{"formula": "triclinic In₂F₃", "sg": "P1̄", "xc": "GGA-PBEsol", "cell parameter a [Å]": 4.417, "cell length b [Å]": 5.906, "c-axis length [Å]": 7.712}
{"formula": "Zr2I5Cl", "sg": "Amm2", "xc": "r2SCAN+D3(BJ)", "cell parameter a [Å]": 6.547, "cell length b [Å]": 12.75, "c-axis length [Å]": 7.218}
{"formula": "hexagonal Zn₃NiZr₂", "sg": "P6₃/mmc", "xc": "r²SCAN", "cell parameter a [Å]": 5.120, "c-axis length [Å]": 8.272}
{"formula": "Sn₂TaS₄Se₂", "case": "Te replacing S (next to 3 Sn) in a sheet, 1 out of 12", "xc": "r²SCAN", "cell parameter a [Å]": 3.627, "cell length b [Å]": 19.88, "out-of-plane distance between the outermost atoms [Å]": 3.588, "average of the 3 shortest interatomic distances from the doping site [Å]": 2.885, "per-atom area change ΔA/A0 [%]": 1.243}
{"formula": "tetragonal IrBaGe", "sg": "P4/nmm", "xc": "r²SCAN", "cell parameter a [Å]": 4.200, "c-axis length [Å]": 10.03}
{"formula": "monoclinic Ti₃Nb₂C₅", "sg": "C2/m", "xc": "r²SCAN", "cell parameter a [Å]": 10.31, "cell length b [Å]": 3.110, "c-axis length [Å]": 7.610}
{"formula": "monoclinic AgYS₂", "sg": "C2/m", "xc": "r²SCAN", "cell parameter a [Å]": 14.92, "cell length b [Å]": 4.029, "c-axis length [Å]": 6.972}
{"formula": "WAs2", "sg": "C2/m", "case": "Se substituting for W, 1 in 12", "xc": "r²SCAN", "cell parameter a [Å]": 9.172, "cell length b [Å]": 3.462, "c-axis length [Å]": 7.622, "average of the 11 shortest interatomic distances from the doping site [Å]": 3.050, "relative variation of the volume per atom [%]": 2.658}